First-principles data

| Compound | Space group | System | Method | Result | expt. |
|---|---|---|---|---|---|
| SbAs₃Se₆ | P2₁/m | - | LDA | calculated band gap 0.41 eV | - |
| Ag₂SrGeO₄ | I222 | - | GGA-PBEsol | formation energy -1.45 eV/atom | - |
| As₂O₃ | P6₃mc | at a pressure of 12 GPa | mBEEF | calculated smallest direct gap 1.709 eV | As2O3 (monoclinic, P21/c) at ambient pressure: band gap = 4.0 eV |
| GaSrB₂O₆ | R3̄ | - | MACE-MPA-0 (machine-learned potential) | volume 11.9 Å³/atom | - |